Simulation summary

[r2SCAN+rVV10] trigonal Nb3MoCo8 (No. 156), neutral N at an interstitial site (N_i), 36-atom cell, from the pure elements (remark: doubtful: it includes the strain energy of another functional's geometry): defect formation energy = -0.28 eV